According to r2SCAN, Ba3Zn5In2O11 (space group F-43m) has a 11 component of the elastic stiffness tensor in Voigt notation of 157 GPa, a 12 component of the elastic stiffness tensor in Voigt notation of 90.7 GPa and a 44 component of the elastic stiffness tensor in Voigt notation of 59.4 GPa.

At the r2SCAN level, RbOH·H$_{2}$O (space group Cmc2$_{1}$, #36) shows a 11 component of the elastic stiffness tensor in Voigt notation of 54.3 GPa, a 12 component of the elastic stiffness tensor in Voigt notation of 29.1 GPa, a 13 component of the elastic stiffness tensor in Voigt notation of 10.0 GPa, a 22 component of the elastic stiffness tensor in Voigt notation of 31.7 GPa, a 23 component of the elastic stiffness tensor in Voigt notation of 10.6 GPa and a 33 component of the elastic stiffness tensor in Voigt notation of 48.8 GPa.

At the r2SCAN level, Al$_{4}$SnO$_{7}$ (space group Pmn2$_{1}$, #31) shows a 44 component of the elastic stiffness tensor in Voigt notation of 22.9 GPa, a 55 component of the elastic stiffness tensor in Voigt notation of 30.1 GPa and a 66 component of the elastic stiffness tensor in Voigt notation of 46.5 GPa.

At the r2SCAN+rVV10 and r2SCAN level, InSbSe (space group Cm) shows a 46 component of the elastic stiffness tensor in Voigt notation of -4.2 GPa.

At the r2SCAN+rVV10 and r2SCAN level, BaSrMgSbAs (space group Cmc21) shows a 44 component of the elastic stiffness tensor in Voigt notation of 15.3 GPa, a 55 component of the elastic stiffness tensor in Voigt notation of 32.3 GPa and a 66 component of the elastic stiffness tensor in Voigt notation of 25.5 GPa.

According to r2SCAN, thallium zinc phosphate (TlZnPO$_{4}$) (space group P2$_{1}$, #4) has a 46 component of the elastic stiffness tensor in Voigt notation of 2.5 GPa.

At the r2SCAN+rVV10 and r2SCAN level, monoclinic Ag2S2SeTe (space group Cc) shows a 46 component of the elastic stiffness tensor in Voigt notation of 4.8 GPa.

According to r2SCAN+rVV10 and r2SCAN, SrCl2·6H2O (space group P321) has a 11 component of the elastic stiffness tensor in Voigt notation of 44.9 GPa, a 12 component of the elastic stiffness tensor in Voigt notation of 27.2 GPa, a 13 component of the elastic stiffness tensor in Voigt notation of 15.0 GPa, a 33 component of the elastic stiffness tensor in Voigt notation of 32.5 GPa, a 44 component of the elastic stiffness tensor in Voigt notation of 12.2 GPa and a 14 component of the elastic stiffness tensor in Voigt notation of 1.4 GPa.

At the PBEsol+U level, CaNb$_{3}$O$_{8}$ (space group Cm, #8) shows a 44 component of the elastic stiffness tensor in Voigt notation of 14.2 GPa, a 55 component of the elastic stiffness tensor in Voigt notation of 24.7 GPa, a 66 component of the elastic stiffness tensor in Voigt notation of 31.2 GPa, a 15 component of the elastic stiffness tensor in Voigt notation of 12.0 GPa, a 25 component of the elastic stiffness tensor in Voigt notation of 6.0 GPa and a 35 component of the elastic stiffness tensor in Voigt notation of 31.4 GPa.

At the r2SCAN level, SrCaMo$_{2}$O$_{8}$ (space group I$\bar{4}$m2, #119) shows a 11 component of the elastic stiffness tensor in Voigt notation of 138 GPa, a 12 component of the elastic stiffness tensor in Voigt notation of 27.6 GPa, a 13 component of the elastic stiffness tensor in Voigt notation of 41.7 GPa, a 33 component of the elastic stiffness tensor in Voigt notation of 155 GPa, a 44 component of the elastic stiffness tensor in Voigt notation of 24.8 GPa and a 66 component of the elastic stiffness tensor in Voigt notation of 6.9 GPa.

At the r2SCAN+rVV10 and r2SCAN level, B2S2O9 (space group C2) shows a 44 component of the elastic stiffness tensor in Voigt notation of 36.6 GPa, a 55 component of the elastic stiffness tensor in Voigt notation of 37.7 GPa, a 66 component of the elastic stiffness tensor in Voigt notation of 67.3 GPa, a 15 component of the elastic stiffness tensor in Voigt notation of 7.7 GPa, a 25 component of the elastic stiffness tensor in Voigt notation of -27.8 GPa and a 35 component of the elastic stiffness tensor in Voigt notation of -1.6 GPa.

According to r2SCAN+rVV10 and r2SCAN, AgInTeSe (space group I2$_{1}$2$_{1}$2$_{1}$, #24) has a 11 component of the elastic stiffness tensor in Voigt notation of 56.7 GPa, a 12 component of the elastic stiffness tensor in Voigt notation of 43.3 GPa, a 13 component of the elastic stiffness tensor in Voigt notation of 42.3 GPa, a 22 component of the elastic stiffness tensor in Voigt notation of 61.2 GPa, a 23 component of the elastic stiffness tensor in Voigt notation of 44.3 GPa and a 33 component of the elastic stiffness tensor in Voigt notation of 57.1 GPa.

According to r2SCAN+U and HSE06, MgMnVF$_{6}$ (space group P4$_{2}$nm, #102) has a 11 component of the elastic stiffness tensor in Voigt notation of 122 GPa, a 12 component of the elastic stiffness tensor in Voigt notation of 97.3 GPa, a 13 component of the elastic stiffness tensor in Voigt notation of 77.2 GPa, a 33 component of the elastic stiffness tensor in Voigt notation of 180 GPa, a 44 component of the elastic stiffness tensor in Voigt notation of 34.2 GPa and a 66 component of the elastic stiffness tensor in Voigt notation of 89.1 GPa.

According to r2SCAN, Hf$_{3}$SnO$_{8}$ (space group P2, #3) has a 46 component of the elastic stiffness tensor in Voigt notation of -3.7 GPa.

According to r2SCAN and HSE06, BaCu$_{2}$(TeO$_{3}$)$_{2}$Cl$_{2}$ (space group P2$_{1}$, #4) has a 11 component of the elastic stiffness tensor in Voigt notation of 93.2 GPa, a 12 component of the elastic stiffness tensor in Voigt notation of 23.5 GPa, a 13 component of the elastic stiffness tensor in Voigt notation of 26.0 GPa, a 22 component of the elastic stiffness tensor in Voigt notation of 52.9 GPa, a 23 component of the elastic stiffness tensor in Voigt notation of 41.7 GPa and a 33 component of the elastic stiffness tensor in Voigt notation of 85.0 GPa.

According to r2SCAN, KBi$_{2}$CuS$_{4}$ (space group Cmc2$_{1}$, #36) has a 11 component of the elastic stiffness tensor in Voigt notation of 98.2 GPa, a 12 component of the elastic stiffness tensor in Voigt notation of 24.6 GPa, a 13 component of the elastic stiffness tensor in Voigt notation of 12.8 GPa, a 22 component of the elastic stiffness tensor in Voigt notation of 48.3 GPa, a 23 component of the elastic stiffness tensor in Voigt notation of 14.6 GPa and a 33 component of the elastic stiffness tensor in Voigt notation of 39.2 GPa.

According to r2SCAN, MnAlSi (space group I4mm, #107) has a 11 component of the elastic stiffness tensor in Voigt notation of 344 GPa, a 12 component of the elastic stiffness tensor in Voigt notation of 111 GPa, a 13 component of the elastic stiffness tensor in Voigt notation of 121 GPa, a 33 component of the elastic stiffness tensor in Voigt notation of 310 GPa, a 44 component of the elastic stiffness tensor in Voigt notation of 209 GPa and a 66 component of the elastic stiffness tensor in Voigt notation of 171 GPa.

At the r2SCAN level, K$_{2}$TiSi$_{3}$O$_{9}$ (space group R3, #146) shows a 11 component of the elastic stiffness tensor in Voigt notation of 115 GPa, a 12 component of the elastic stiffness tensor in Voigt notation of 30.4 GPa, a 13 component of the elastic stiffness tensor in Voigt notation of 17.6 GPa, a 33 component of the elastic stiffness tensor in Voigt notation of 90.0 GPa, a 44 component of the elastic stiffness tensor in Voigt notation of 46.2 GPa and a 14 component of the elastic stiffness tensor in Voigt notation of -6.3 GPa.

According to r2SCAN, yttrium indium oxide (YInO$_{3}$) (space group P6$_{3}$cm, #185) has a 11 component of the elastic stiffness tensor in Voigt notation of 230 GPa, a 12 component of the elastic stiffness tensor in Voigt notation of 121 GPa, a 13 component of the elastic stiffness tensor in Voigt notation of 115 GPa, a 33 component of the elastic stiffness tensor in Voigt notation of 271 GPa and a 44 component of the elastic stiffness tensor in Voigt notation of 71.6 GPa.

According to r2SCAN+rVV10 and r2SCAN, Bi2OSe2 (space group Cmc21) has a 11 component of the elastic stiffness tensor in Voigt notation of 98.8 GPa, a 12 component of the elastic stiffness tensor in Voigt notation of 32.0 GPa, a 13 component of the elastic stiffness tensor in Voigt notation of 27.4 GPa, a 22 component of the elastic stiffness tensor in Voigt notation of 61.8 GPa, a 23 component of the elastic stiffness tensor in Voigt notation of 42.3 GPa and a 33 component of the elastic stiffness tensor in Voigt notation of 56.2 GPa.

At the r2SCAN level, AgMgAsO$_{4}$ (space group I$\bar{4}$, #82) shows a 11 component of the elastic stiffness tensor in Voigt notation of 89.3 GPa, a 12 component of the elastic stiffness tensor in Voigt notation of 53.3 GPa, a 13 component of the elastic stiffness tensor in Voigt notation of 59.0 GPa, a 33 component of the elastic stiffness tensor in Voigt notation of 71.8 GPa, a 44 component of the elastic stiffness tensor in Voigt notation of 16.8 GPa and a 66 component of the elastic stiffness tensor in Voigt notation of 18.8 GPa.